DFT results

| Crystal | Symmetry | Case | Functional | Isotropic average of the lattice thermal conductivity κl at 300 K from MLP-based BTE calculations [W/(m K)] | Lattice thermal conductivity along the most conductive direction at 300 K from the Boltzmann transport equation with a machine-learned potential [W/(m K)] | MLIP-BTE phonon thermal conductivity at 300 K, minimised over all directions [W/(m K)] | κL,max/κL,min at 300 K (MLIP, BTE) | Mean lattice contribution to the thermal conductivity at 300 K with all elements monoisotopic (Boltzmann equation, machine-learnt potential) [W/(m K)] | MLIP-BTE average phonon linewidth normalized by frequency at 300 K [%] |
|---|---|---|---|---|---|---|---|---|---|
| Li4Ca3Si2N6 | C2/m, no. 12 | temperature: 300 | Boltzmann equation in PET-MAD, on a structure that the potential relaxed and DFT didn't | 4.01 | 4.54 | 3.48 | 1.30 | 4.07 | 2.30 |